Calculated properties

| Compound | Space group | Method | Remark | Result |
|---|---|---|---|---|
| KNaSbH | P3m1 | vdW-DF2 | - | hole effective mass mh* harmonically averaged over directions 0.681 m_e; Hill-averaged shear modulus GH 5.00 GPa; modulus of elasticity (Hill average) 13.33 GPa; stiffness matrix element C11 31.27 GPa; stiffness matrix element C12 12.97 GPa |
| MgSn3O4 | Amm2 | r2SCAN | - | hole effective mass mh* harmonically averaged over directions 0.774 m_e |
| RbKNb2O6 | R3m | r2SCAN | doubtful | hole effective mass mh* harmonically averaged over directions 1.711 m_e |
| Ag2CdSiSe3Te | Cm | PBEsol | doubtful: the gap is so narrow that the bands may be inverted | hole effective mass mh* harmonically averaged over directions 0.785 m_e |
| Al4BP5 | R3m | r2SCAN | - | hole effective mass mh* harmonically averaged over directions 0.352 m_e |
| ZnGa2STe3 | P1 | r2SCAN | doubtful | hole effective mass mh* harmonically averaged over directions 0.324 m_e |
| Li2SnSe3 | Imm2 | PBEsol | - | hole effective mass mh* harmonically averaged over directions 1.118 m_e; Hill-averaged shear modulus GH 8.55 GPa; modulus of elasticity (Hill average) 23.34 GPa; ν_VRH 0.364; polycrystalline P-wave velocity 3.135 km s⁻¹ |
| CaCd3F4Cl4 | Pm | HSE06+D3(BJ) | doubtful | hole effective mass mh* harmonically averaged over directions 2.121 m_e |
| Na2LiI3Br6 | C2/m | BLYP | - | hole effective mass mh* harmonically averaged over directions 1.669 m_e; enthalpy of mixing ΔH_mix from the R-3m end members NaIBr2 and LiIBr2 0.643 meV per atom |
| Cd3Zn4S6Se | R3m | PBEsol | - | hole effective mass mh* harmonically averaged over directions 0.374 m_e; Hill-averaged shear modulus GH 24.44 GPa; modulus of elasticity (Hill average) 65.40 GPa; stiffness matrix element C11 103.5 GPa; stiffness matrix element C12 48.31 GPa |
| half-Heusler HfCoBi | F-43m | HLE16 | - | hole effective mass mh* harmonically averaged over directions 0.384 m_e |
| Ir4P4TeS3 | R3 | PBEsol | - | hole effective mass mh* harmonically averaged over directions 0.616 m_e; Hill-averaged shear modulus GH 121.2 GPa; modulus of elasticity (Hill average) 301.9 GPa; maximum zone-centre vibrational frequency of the computational cell 452.4 cm-1; enthalpy of mixing ΔH_mix from the P213 end members IrPTe and IrPS 74.06 meV per atom; ν_VRH 0.246 |
| Ba4SnSiO8 | Pm | r2SCAN+D3(BJ)-ATM | doubtful | hole effective mass mh* harmonically averaged over directions 4.750 m_e |
| RbPbSbCl6 | P312 | PBEsol+D3 | doubtful: it relaxed to a cell whose proportions differ from the given one's by over 8% | hole effective mass mh* harmonically averaged over directions 2.095 m_e; Hill-averaged shear modulus GH 3.20 GPa; modulus of elasticity (Hill average) 9.04 GPa; stiffness matrix element C11 27.40 GPa; stiffness matrix element C12 22.07 GPa |
| SnGeSi8 | Cm | SCAN | - | hole effective mass mh* harmonically averaged over directions 0.211 m_e |
| SrCa2P2 | P-3m1 | mBEEF | - | hole effective mass mh* harmonically averaged over directions 0.884 m_e |
| GdSH | P63/mmc | HSE06 | - | hole effective mass mh* harmonically averaged over directions 0.202 m_e; highest spin moment of any atom 6.848 μB |
| HfTi2Fe2OsAl6 | Cm | PBEsol | doubtful | hole effective mass mh* harmonically averaged over directions 0.753 m_e |
| CsLiPbF6 | P312 | r2SCAN+rVV10 | doubtful | hole effective mass mh* harmonically averaged over directions 2.821 m_e |
| InBi5S2Se2Te5 | Cm | r2SCAN+D3(BJ) | - | hole effective mass mh* harmonically averaged over directions 0.277 m_e; enthalpy of mixing ΔH_mix from the C2/m end members Bi6S2Se2Te5 and In6S2Se2Te5 2.311 meV per atom |
| Hg6SeS5 | P1 | r2SCAN+D3(BJ) | doubtful | hole effective mass mh* harmonically averaged over directions 1.170 m_e |
| Bi3SbIn4O12 | Pm | r2SCAN+D4 | doubtful | hole effective mass mh* harmonically averaged over directions 3.004 m_e |
| K5AuI3Br | Cm | r2SCAN | - | hole effective mass mh* harmonically averaged over directions 5.239 m_e; maximum zone-centre vibrational frequency of the computational cell 131.6 cm-1; enthalpy of mixing ΔH_mix from the C2/m end members K5AuI4 and K5AuBr4 3.968 meV per atom |
| Sr3CaSO3 | Amm2 | MS-PBEl | - | hole effective mass mh* harmonically averaged over directions 1.003 m_e |